DFT results

Y,V:HfO₂, orthorhombic Pbcn, 3.12% Y + 3.12% V on cation sites, stress-free, one quasi-random Hf30YVO64 cell
functional: PBEsol
remark: not checked against measurements
min(a_pc, b_pc, c_pc): 4.907 angstrom
intermediate pseudocubic lattice constant: 5.190 angstrom
longest pseudocubic lattice constant: 5.710 angstrom

antipolar orthorhombic (Pbca) Hf0.5Zr0.5O2 with N on 3.12% of the anion sites and compensating vacancies on 1.56% of the O sites, clamped to the polar phase's (111) plane at 0% biaxial strain, in its own lowest orientation, one quasi-random Hf16Zr16O61N2 cell
functional: r²SCAN+rVV10
remark: not checked against measurements
min(a_pc, b_pc, c_pc): 5.036 angstrom
intermediate pseudocubic lattice constant: 5.080 angstrom
longest pseudocubic lattice constant: 5.240 angstrom

(Zn, W) co-doped monoclinic Hf₀.₅Zr₀.₅O₂ (P21/c) with 6.25% Zn and 6.25% W on the cation sites, stress-free, one quasi-random Hf14Zr14Zn2W2O64 cell
functional: LDA
remark: not checked against measurements
min(a_pc, b_pc, c_pc): 5.053 angstrom
intermediate pseudocubic lattice constant: 5.142 angstrom
longest pseudocubic lattice constant: 5.209 angstrom

Pca2₁ Hf₀.₅Zr₀.₅O₂ with 3.12% Sr on cation sites, compensated by vacancies on 1.56% of O sites, clamped to the polar phase's (001) plane at +1% biaxial strain, in its own lowest orientation, one quasi-random Zr16Hf15SrO63 cell
functional: r²SCAN+rVV10
remark: not checked against measurements
min(a_pc, b_pc, c_pc): 5.024 angstrom
intermediate pseudocubic lattice constant: 5.097 angstrom
longest pseudocubic lattice constant: 5.314 angstrom

Sr/Ta co-doped tetragonal HfO₂ (P42/nmc) with 6.25% Sr and 12.5% Ta on the cation sites, stress-free, one quasi-random Hf26Ta4Sr2O64 cell
functional: r²SCAN+rVV10
remark: not checked against measurements; the tetragonal cell is distorted, and is tetragonal only on average
min(a_pc, b_pc, c_pc): 5.087 angstrom
intermediate pseudocubic lattice constant: 5.112 angstrom
longest pseudocubic lattice constant: 5.134 angstrom

P21/c monoclinic Hf₀.₅Zr₀.₅O₂ in which Se occupies 1.56% of the anion sites, stress-free, one quasi-random Hf16Zr16O63Se cell
functional: PBEsol
remark: not checked against measurements
min(a_pc, b_pc, c_pc): 5.123 angstrom
intermediate pseudocubic lattice constant: 5.235 angstrom
longest pseudocubic lattice constant: 5.255 angstrom

antipolar Pbca phase of Hf₀.₅Zr₀.₅O₂ with uncompensated oxygen vacancies at 1.56% of the oxygen sites, clamped to the polar phase's (001) plane at 0% biaxial strain, in its own lowest orientation, one quasi-random Hf16Zr16O63 cell
functional: PBEsol
remark: not checked against measurements
min(a_pc, b_pc, c_pc): 5.008 angstrom
intermediate pseudocubic lattice constant: 5.034 angstrom
longest pseudocubic lattice constant: 5.241 angstrom

antipolar Pbca phase of ZrO₂ with Ga substituted on 12.5% of the cation sites and 3.12% of the O sites vacant for charge compensation, clamped to the polar phase's (001) plane at 0% biaxial strain, in its own lowest orientation, one quasi-random Zr28Ga4O62 cell
functional: LDA
remark: not checked against measurements
min(a_pc, b_pc, c_pc): 4.996 angstrom
intermediate pseudocubic lattice constant: 5.002 angstrom
longest pseudocubic lattice constant: 5.191 angstrom

La/Nb-codoped HfO₂ in the antipolar Pbca phase, 6.25 cation% La and 6.25 cation% Nb, clamped to the polar phase's (001) plane at 0% biaxial strain, in its own lowest orientation, one quasi-random Hf28La2Nb2O64 cell
functional: PBEsol
remark: not checked against measurements
min(a_pc, b_pc, c_pc): 5.031 angstrom
intermediate pseudocubic lattice constant: 5.056 angstrom
longest pseudocubic lattice constant: 5.252 angstrom

antipolar Pbca phase of Hf₀.₅Zr₀.₅O₂ with Ba substituted on 6.25% of the cation sites and 3.12% of the O sites vacant for charge compensation, clamped to the polar phase's (111) plane at 0% biaxial strain, in its own lowest orientation, one quasi-random Hf15Zr15Ba2O62 cell
functional: r²SCAN
remark: not checked against measurements
min(a_pc, b_pc, c_pc): 5.030 angstrom
intermediate pseudocubic lattice constant: 5.150 angstrom
longest pseudocubic lattice constant: 5.309 angstrom

strontium-doped antipolar orthorhombic Pbca HfO₂ with 6.25% of cation sites taken by Sr, 3.12% of O sites vacant for charge compensation and dopants filling consecutive adjacent cation planes normal to the polar-phase c axis, stress-free, Hf30Sr2O62 cell
functional: PBEsol
remark: not checked against measurements
min(a_pc, b_pc, c_pc): 5.014 angstrom
intermediate pseudocubic lattice constant: 5.097 angstrom
longest pseudocubic lattice constant: 5.233 angstrom

tetragonal (P42/nmc) Hf0.5Zr0.5O2 with Ga on 6.25% of the cation sites and P on 6.25% of the cation sites, stress-free, one quasi-random Hf14Zr14Ga2P2O64 cell
functional: HSE06
remark: not checked against measurements; the tetragonal cell is distorted, and is tetragonal only on average
min(a_pc, b_pc, c_pc): 5.048 angstrom
intermediate pseudocubic lattice constant: 5.078 angstrom
longest pseudocubic lattice constant: 5.208 angstrom

Pca2₁ HfO₂ with 6.25% Y on cation sites, compensated by vacancies on 1.56% of O sites, clamped to the polar phase's (001) plane at 0% biaxial strain, in its own lowest orientation, one quasi-random Hf30Y2O63 cell
functional: r²SCAN+rVV10
remark: not checked against measurements
min(a_pc, b_pc, c_pc): 5.034 angstrom
intermediate pseudocubic lattice constant: 5.073 angstrom
longest pseudocubic lattice constant: 5.245 angstrom

antipolar Pbca phase of ZrO₂ with Al substituted on 12.5% of the cation sites and 3.12% of the O sites vacant for charge compensation, clamped to the polar phase's (001) plane at -2% biaxial strain, in its own lowest orientation, one quasi-random Zr28Al4O62 cell
functional: r²SCAN+rVV10
remark: not checked against measurements
min(a_pc, b_pc, c_pc): 4.926 angstrom
intermediate pseudocubic lattice constant: 5.138 angstrom
longest pseudocubic lattice constant: 5.196 angstrom

monoclinic (P21/c) ZrO2 with Nd on 6.25% of the cation sites and compensating vacancies on 1.56% of the O sites, clamped to the polar phase's (001) plane at -2% biaxial strain, in its own lowest orientation, one quasi-random Zr30Nd2O63 cell
functional: PBEsol
remark: not checked against measurements
min(a_pc, b_pc, c_pc): 4.972 angstrom
intermediate pseudocubic lattice constant: 5.173 angstrom
longest pseudocubic lattice constant: 5.382 angstrom

Hf₀.₇₅Zr₀.₂₅O₂ in the tetragonal P42/nmc structure with Ca replacing 3.12% of the cations, charge-balanced by vacancies on 1.56% of the O sites, stress-free, one quasi-random Hf23Zr8CaO63 cell
functional: r²SCAN
remark: not checked against measurements
min(a_pc, b_pc, c_pc): 5.079 angstrom
intermediate pseudocubic lattice constant: 5.080 angstrom
longest pseudocubic lattice constant: 5.195 angstrom

non-polar orthorhombic (Pbcn) HfO2 with Gd on 12.5% of the cation sites and F on 6.25% of the anion sites, stress-free, one quasi-random Hf28Gd4O60F4 cell
functional: r²SCAN
remark: not checked against measurements
min(a_pc, b_pc, c_pc): 4.997 angstrom
intermediate pseudocubic lattice constant: 5.243 angstrom
longest pseudocubic lattice constant: 5.685 angstrom

Pca2₁ Hf₀.₅Zr₀.₅O₂ with 3.12% Ba on cation sites, compensated by vacancies on 1.56% of O sites, clamped to the polar phase's (001) plane at -2% biaxial strain, in its own lowest orientation, one quasi-random Zr16Hf15BaO63 cell
functional: r²SCAN
remark: not checked against measurements
min(a_pc, b_pc, c_pc): 4.953 angstrom
intermediate pseudocubic lattice constant: 5.183 angstrom
longest pseudocubic lattice constant: 5.306 angstrom

antipolar orthorhombic HfO₂ (space group Pbca) with substitutional strontium at 3.12% of cation sites, charge-compensating vacancies at 1.56% of O sites and uncompensated vacancies at another 3.12% of O sites, stress-free, one quasi-random Hf31SrO61 cell
functional: LDA
remark: not checked against measurements
min(a_pc, b_pc, c_pc): 4.956 angstrom
intermediate pseudocubic lattice constant: 5.010 angstrom
longest pseudocubic lattice constant: 5.189 angstrom

(Ba, W) co-doped monoclinic HfO₂ (P21/c) with 3.12% Ba and 3.12% W on the cation sites, stress-free, one quasi-random Hf30BaWO64 cell
functional: r²SCAN+rVV10
remark: not checked against measurements
min(a_pc, b_pc, c_pc): 5.112 angstrom
intermediate pseudocubic lattice constant: 5.206 angstrom
longest pseudocubic lattice constant: 5.251 angstrom

non-polar orthorhombic (Pbcn) HfO2, clamped to the polar phase's (101) plane at +3% biaxial strain, in its own lowest orientation
functional: PBEsol
remark: not checked against measurements
min(a_pc, b_pc, c_pc): 4.922 angstrom
intermediate pseudocubic lattice constant: 5.168 angstrom
longest pseudocubic lattice constant: 5.684 angstrom

tetragonal (P42/nmc) ZrO2 with Sn on 6.25% of the cation sites, clamped to the polar phase's (111) plane at +2% biaxial strain, in its own lowest orientation, one quasi-random Zr30Sn2O64 cell
functional: r²SCAN+rVV10
remark: not checked against measurements; the tetragonal cell is distorted, and is tetragonal only on average
min(a_pc, b_pc, c_pc): 5.109 angstrom
intermediate pseudocubic lattice constant: 5.113 angstrom
longest pseudocubic lattice constant: 5.261 angstrom

antipolar orthorhombic (Pbca) ZrO2 with Sr on 3.12% of the cation sites and Mo on 3.12% of the cation sites, stress-free, one quasi-random Zr30SrMoO64 cell
functional: PBEsol
remark: not checked against measurements
min(a_pc, b_pc, c_pc): 5.033 angstrom
intermediate pseudocubic lattice constant: 5.085 angstrom
longest pseudocubic lattice constant: 5.254 angstrom

Mg/Mo co-doped tetragonal HfO₂ (P42/nmc) with 3.12% Mg and 3.12% Mo on the cation sites, stress-free, one quasi-random Hf30MgMoO64 cell
functional: r²SCAN
remark: not checked against measurements
min(a_pc, b_pc, c_pc): 5.061 angstrom
intermediate pseudocubic lattice constant: 5.065 angstrom
longest pseudocubic lattice constant: 5.206 angstrom